Calculations on a Bi-on-Mg substitution in MgAl2O4 spinel (space group Fd-3m) with r2SCAN yield an on-site magnetic moment of Bi in the 0 charge state, integrated over the PAW sphere of 0.52 Bohr magnetons. Calculations on thermal ALD of ZrAl3 on Al-terminated D023-ZrAl3(110) from ZrBr4, then Al(CH3CH(CH2)CH3)3 (doses: 10 Pa for 2 s then 100 Pa for 10 s, with 5 s purges) with a mean-field microkinetic model on optB88-vdW//rev-vdW-DF2 (worse than guessing on published processes) (remark: this model missed its lab check; the cycles deposit an excess of the co-reactant's metal, off the film's composition; the amount may depend on the film's assumed reach; the co-reactant alone keeps depositing its own metal) yield a net Al growth per cycle at 300 °C of 720000 atoms/nm², a net Zr growth per cycle at 300 °C of 5.6 atoms/nm², a net Al growth per cycle at 400 °C of 7.2e+06 atoms/nm² and a net Zr growth per cycle at 400 °C of 6.6 atoms/nm². Calculations on an O atom (bonded to 3 Ga; 3.96 Å from the defect) at interstitial H (charge -1; as a hydroxyl; nearest metals Ga at 2.3 Å, Ga at 2.5 Å, Ga at 2.6 Å, Ga at 2.7 Å and Ga at 2.7 Å) in amorphous In-Ga oxide (In:Ga = 1:5) with LAK on r²SCAN geometries (remark: such values missed their lab check; a learned potential made the glass; metals trap two of the electrons, and in HSE06 such forms are almost never as stable as charge +1; includes a lasting rearrangement of the glass) yield an oxygen-17 quadrupolar coupling C_Q of 2.65 MHz. With PBEsol, we obtain for the band of the bend of OH bonded to two Hf (the higher in wavenumber of 2 such; 2 modes per cell) at the reacting site before the step O-H* + MoF6 → O-MoF5* + HF on hydroxylated m-HfO2(-111) with 2.3 terminal and 2.3 bridging OH groups per nm² (1.3 nm² cell) (remark: not checked against measurements; other bonds also changed, which the equation doesn't show; rough, from few k-points) an IIR per cell (in-plane, x + y) of 210 km/mol. With r²SCAN+rVV10, we obtain for beryllium- and hafnium-codoped wurtzite GaN, with 16.7% and 16.7% of cation sites occupied, respectively (stress-free, one quasi-random Ga32Be8Hf8N48 cell) (remark: this method missed its lab check) an ion-clamped dielectric constant perpendicular to c of 5.73 and an εzz^∞ (z ∥ c) of 5.91. With ωB97M-V/C-PCM//B3LYP-D4, we obtain for the aqueous cleavage of the Si-O bond of Si(C2H5)(CH3)2-OSiH3 (a cluster model of a silylated oxide or low-k film) by F⁻ (3 further explicit waters, etchant at 1 mol/L, an alternative to the lowest path found, direct path with no adduct) (remark: this method missed its lab check) a Gibbs free energy barrier at 25 °C (largest rise from the reactants or any preceding minimum) of 104.5 kJ/mol. Calculations on β-Ga2O3 (C2/m) with Se on 4.17% of the Ga sites (1.6×10²¹ cm⁻³) (periodic array of neutral dopants, site beside 4 O, at the undoped r2SCAN lattice, lowest competing form, site symmetry 1) with r2SCAN (remark: not checked against measurements) yield an energy relative to the preferred form with site symmetry m of 0.04 eV, an average Se nearest-neighbor distance of 2.011 angstrom, a shortest bond length around Se of 1.794 angstrom, a longest bond distance from Se to its first coordination shell of 2.331 angstrom and an off-centre displacement of selenium of 0.46 angstrom. With r²SCAN molecular dynamics, we obtain for the recoil ejection of HF from the surface of beta-Si3N4(0001) covered with 6.0 NH2 and 6.0 NH per square nanometre, then with 1.3 HF per square nanometre added (kick along the outward normal to the group HF as a whole, which has no covalent bonds to the surface and whose F lies 0.94 Å below the highest atom, 1.50 nm² cell at 0 K, one trajectory after a recoil of 1.511 eV) (remark: may be off, as the trajectory didn't conserve energy well) a F_restoring on HF at t = 139.16 fs of 0.09 eV/Å and a F_restoring on HF at t = 165.68 fs of 0.07 eV/Å. Calculations on an O atom (bonded to 3 In; 3.69 Å from the defect) at interstitial H (charge +1; as a hydroxyl; nearest metals In at 2.6 Å, In at 2.7 Å, In at 3.1 Å, In at 3.3 Å and In at 3.4 Å) in amorphous In2O3 with HSE06 on r²SCAN geometries (remark: such values missed their lab check; a learned potential made the glass; includes a lasting rearrangement of the glass) yield an oxygen-17 quadrupolar coupling C_Q of 5.42 MHz. Calculations on an α-In2Se3-type monolayer of Al2Se2Te (Se-Al-Se-Al-Te from the bottom) (the polar form is the one with its fourfold metal below, in a form that is polar, but stacked as AbBaC, on its own relaxed lattice) with PBEsol (remark: not checked against measurements; the gap closes away from the polar form, so it's sensitive to the k-mesh) yield an energy relative to the polar phase of 10.21 meV per 5-atom cell. Calculations on the etch step *WO + *Cl → WOCl(g) (the W is an adatom, and takes Cl from the terrace) on W(110) with 0.9 Cl/nm² on the terrace (1.13 nm² cell) with r²SCAN+rVV10 (remark: not checked against measurements; a higher saddle may lie on the way; the open-shell product is less sure; the saddle may be that of another motion) yield an Ea,overall (largest rise from any state to a later one, incl. desorption) of 6.73 eV. Calculations on gaseous GaMe2(hmds) (name: (bis(trimethylsilyl)amido)dimethylgallium) with G0W0@ωB97X-D3(BJ)//ωB97X-D3(BJ) (remark: not checked against measurements) yield a vertical ionization energy from occupied level 8 (counted from the HOMO, degenerate levels as one) of 13.4 eV, a vertical ionization energy from occupied level 9 (counted from the HOMO, degenerate levels as one) of 13.7 eV, a vertical ionization energy from occupied level 10 (counted from the HOMO, degenerate levels as one) of 14.1 eV, a vertical ionization energy from occupied level 11 (counted from the HOMO, degenerate levels as one) of 14.5 eV, a vertical ionization energy from occupied level 12 (counted from the HOMO, degenerate levels as one) of 14.7 eV and a vertical ionization energy from occupied level 13 (counted from the HOMO, degenerate levels as one) of 15.2 eV. Calculations on a substitutional C dopant next to a substitutional Te dopant in Si-I (charge +1, spin 1/2, about C3v symmetry, nucleus: Si with 4 Si at 2.35 to 2.36 Å, 8.29 Å from the atom with the most spin, mean of 3 alike) with HSE06 (remark: sensitive to the k-mesh) yield a net spin within the atom's Voronoi cell of 0.004 electrons, a l = 0 projected spin population in the atom's PAW sphere of 0.001 electrons and a p-projected spin magnetization within the atom's PAW sphere of 0.001 electrons. Calculations on Ru(CH2CHCHCH2)(CO)3* dissociation into Ru(CO)3* and CH2CHCHCH2* on Ru(0001) with 7.5 preadsorbed NH per nm² (1.59 nm² cell) with harmonic transition-state theory on rev-vdW-DF2 (remark: this method missed its lab check on clean surfaces' barriers; a ligand is bound by another atom than usual; the layer has a lower arrangement that the search missed; no saddle, and the path may rise further; may be too fast, as any rise to the separated fragments isn't counted) yield a log10 of the rate constant of the forward reaction in s⁻¹ at 200 °C of 3.2, a log10 of the rate constant of the forward reaction in s⁻¹ at 300 °C of 5.4 and a log10 of the rate constant of the forward reaction in s⁻¹ at 400 °C of 6.9. With r²SCAN+rVV10, we obtain for O3 on an initially clean (110) surface of InAs (coverage 0.64 per nm², intact) (remark: at best metastable, as a reacted form is lower in r2SCAN+rVV10; a bond of the surface opens) a net Bader charge of the adsorbate of -1.38 e and a shift in the local vacuum level above the surface upon adsorption of 0.16 eV. Calculations on diamond(111), with one H on each top C atom, after replacing 4.6 H per nm² by F (0.88 nm² cell) with HSE06//r²SCAN+rVV10 (remark: r2SCAN+rVV10 missed its lab check on level shifts) yield a ΔE_vac vs. the unmodified surface (referenced to the potential deep in the slab) of 1.40 eV. With r²SCAN molecular dynamics, we obtain for the recoil ejection of F from the surface of initially bare α-Al2O3(0001), then modified (added HF: 0.7 per nm²) (kick along the outward normal to the F atom, which has 1 F-Al bond to the surface and is outermost, 1.37 nm² cell at 0 K, one trajectory after a recoil of 8.389 eV) (remark: the fragment may still share charge with the slab where its flight was stopped) a potential energy change at 6.05 fs of 1.61 eV, a potential energy change at 13.03 fs of 3.37 eV, a potential energy change at 19.8 fs of 4.48 eV, a potential energy change at 28.77 fs of 5.47 eV and a potential energy change at 39.27 fs of 6.00 eV. Calculations on randomly distributed Ta_Rh substitutional defects in Rh (space group Fm-3m) (2.9 per 100 lattice sites) with PBEsol yield a density of states at the Fermi level of 1.2 states/(eV atom). Calculations on an O atom (bonded to 4 Zn; 3.33 Å from the defect) at an O vacancy with one H 3.9 Å away (charge -1; as H on metal; the missing O was bonded to 1 In and 3 Zn; the metals nearest to the vacant site are Zn at 1.5 Å, Zn at 1.7 Å, Zn at 1.8 Å, Zn at 2.6 Å and Zn at 2.9 Å) in a-InZnO (In:Zn = 1:3) with HSE06 on r²SCAN geometries (remark: such values missed their lab check; a learned potential made the glass; metals trap two of the electrons, and in HSE06 such forms are almost never as stable as charge +1) yield an oxygen-17 quadrupolar coupling C_Q of -1.83 MHz. Calculations on H interstitial in an amorphous In-Hf mixed oxide (In:Hf = 5:1 by moles of metal) (155-atom sample no. 4) with r2SCAN (remark: a learned potential made the glass; not checked against measurements) yield a ⟨E⟩ over all O sites minus E of the most stable configuration found, charge state +1 of 0.87 eV and a standard deviation of the energy over all O sites, charge +1 of 0.39 eV. Calculations on a Hf-on-Si substitution next to a Sn-on-Si substitution in low quartz (SiO2) (charge -1, spin 1/2, about C1 symmetry, nucleus: O with 1 Si at 1.58 Å and 1 Sn at 2.02 Å, 2.02 Å from the atom with the most spin) with PBEsol on HSE06 geometries (remark: a lower, rearranged state exists) yield an isotropic ¹⁷O hyperfine constant A_iso of -114 MHz, a ¹⁷O anisotropic HFCC A_aniso (A∥ = A_iso + 2A_aniso) of -24.5 MHz, a nuclear quadrupole coupling constant of ¹⁷O of 3.81 MHz and a net spin within the atom's Voronoi cell of 0.161 electrons. Calculations on N on S's site next to Ta on Mo's site in 2H-MoS2 (space group P63/mmc) (2H polytype, at the measured lattice, charge 0, atom: Mo with 1 N at 2.00 Å and 5 S at 2.40 to 2.43 Å, 2.0 Å from the defect) with r2SCAN yield a ground-state q_Bader(Mo) of 1.39 e and a shift in the QTAIM atomic charge of Mo from its value in the defect-free crystal of 0.13 e. Calculations on an F atom (in F6Mo; bonded to Mo; one of 3 alike) of reacted MoF6 (turned into F6MoO (with O from the slab, on Zn)) on hydroxylated wurtzite ZnO(10-10) with 3.0 terminal OH, 3.0 bridging OH and 3.0 H2O per nm² (coverage 0.75 per nm²) with HSE06 ΔSCF on r²SCAN+rVV10 geometries (remark: its lab check passed, but had no case like this; other products may be lower) yield an EB(F 1s) (adsorbate-free surface E_vac = 0, calibrated to one experimental line) of 689.28 eV. Calculations on the etch step *GaCl + Cl2(g) → *GaCl-Cl + Cl (on 1 As), where Cl is shared with Ga (Cl2 splitting its Cl-Cl bond; once the site has reacted with 1 Cl2) on clean GaAs(110) (1.35 nm² cell) with r²SCAN+rVV10 (remark: the molecule first splits at other atoms; the saddle covers only a later part of the step; so low a frequency is only rough) yield a lower limit of the transition-state imaginary vibrational frequency of 84 cm^-1. With HSE06, we obtain for a Ni-on-B substitution in c-BN (charge 0, spin 3/2, about Td symmetry, nucleus: N with 4 B at 1.55 to 1.57 Å, 3.97 Å from the atom with the most spin, mean of 12 alike) a ¹⁴N principal hyperfine coupling constant (smallest in magnitude) of 0.98 MHz, a principal component of A(¹⁴N) with the second-largest magnitude of 0.98 MHz, a principal ¹⁴N hyperfine coupling constant of largest magnitude of 2.06 MHz and a core spin-polarisation contribution to the ¹⁴N Fermi contact term of -0.26 MHz. With DD-PBE0 on HSE06 geometries, we obtain for a Fe-on-Ga substitution next to a Li-on-Ga substitution in alpha-GaN (charge -2, spin 5/2, about Cs symmetry, nucleus: Fe with 4 N at 1.88 to 2.02 Å, part of the defect and with the most spin) (remark: transition-metal guests' couplings missed their lab check; the orbital term is left out, and may be large) a ⁵⁷Fe Fermi contact coupling of -13.2 MHz and an axial component T of the ⁵⁷Fe hyperfine tensor (A∥ = a_iso + 2T) of -0.21 MHz. Calculations on a Sr-on-Ge substitution in rutile GeO2 with HSE06 (remark: a charge may not be stable) yield a photoluminescence linewidth at room temperature for recombination of a conduction-band electron with the defect in charge state -1 of 0.85 eV. With r2SCAN, we obtain for a Ga atom (bonded to 4 O; 3.81 Å from the defect) at an O vacancy holding two H (charge 0; as two H on metals; the missing O was bonded to 3 Ga; nearest metals Ga at 1.7 Å, Ga at 1.9 Å, Ga at 2.0 Å, Ga at 3.2 Å and Zn at 3.2 Å) in amorphous Ga-Zn oxide (Ga:Zn = 5:1) (remark: not checked against measurements; a learned potential made the glass; includes a lasting rearrangement of the glass; with the core hole its sign may differ) an initial-state contribution to the Ga 1s binding energy shift from the average over Ga atoms in the defect-free film of -0.07 eV and an initial-state chemical shift of the Ga 1s XPS binding energy from the same atom's defect-free value of -0.18 eV. Calculations on the reaction Cu(hfac)2(g) + 2 Al(C2H5)3(g) → CuAl2(s) + 3/2 CF3CHCHC(CF3)O(g) + 6 C2H4(g) + 5/2 CO(g) + H2(g) + 3 HF(g) (hfac: hexafluoroacetylacetonate) with optB88-vdW//rev-vdW-DF2 (remark: this method missed its lab check, putting depositions too far uphill) yield a reaction energy without zero-point or thermal corrections of 5.70 eV, a free energy change of the reaction at 200 °C, 1 bar of each gas of -2.89 eV, a free energy change of the reaction at 300 °C, 1 bar of each gas of -4.51 eV and a free energy change of the reaction at 400 °C, 1 bar of each gas of -6.10 eV. Calculations on TS3 (SiF3-OSi(OH)3 + H3PO4, Si–O cleavage path, SiO2 cluster model, aq.) (no further explicit waters, etchant at 1 mol/L, associative path; at this point: Si-O breaks) with ωB97M-V/SMD//B3LYP-D4 yield a WBI of the Si–O bond to the leaving group of 0.23, an IAO-derived charge of the silicon center of 2.10 e and an IAO charge on the leaving O of -0.85 e. Calculations on a free-standing (101) film of 6 cation layers cut from tetragonal (P42/nmc) Hf0.5Zr0.5O2 (indexed on a 3.6 × 3.6 × 5.2 Å cell, Hf and Zr in alternate planes, bare, doped with 2 N for O and 1 O vacancy per 45 Å² cell, dopants in the middle layers) with r²SCAN+rVV10 (remark: not checked against measurements; the doped film is only metastable; includes a rearrangement of a face) yield a magnitude of the dopant-induced change in the vacuum potential step across the slab of 0.30 eV. Calculations on a Si dangling bond (backed by three N) with added S near the interface of Si3N4 on the polar faces of GaN (1.0 Å into the amorphous Si3N4 from interface 2, the N face, (000-1), of GaN against Si3N4) with HISS (remark: one site in one model; the site was built around H, so may be tight; a lower structure may be missing; not checked against measurements) yield a sulfur binding energy (positive when bound, relative to the free atom) for a charge-conserving reaction at q = 0 of 3.05 eV.